First-principles data

We ran r²SCAN+rVV10 on polar orthorhombic HfO2 (space group Pca2_1) with 9.38% of the cations replaced by Sc and 9.38% by V (stress-free, one quasi-random Hf26Sc3V3O64 cell) (remark: not checked against measurements; uncertain, as one strain is very soft) and found that its Hill bulk modulus, BH is 143 GPa and its arithmetic mean of the Voigt and Reuss shear moduli is 73 GPa.
When polar orthorhombic ZrO2 (space group Pca2_1) with 6.25% of the cations replaced by Ca and 6.25% by Mo (stress-free, one quasi-random Zr28Ca2Mo2O64 cell) is calculated with PBEsol (remark: not checked against measurements; uncertain, as one strain is very soft), the Hill bulk modulus, BH is 181 GPa and the arithmetic mean of the Voigt and Reuss shear moduli is 92 GPa.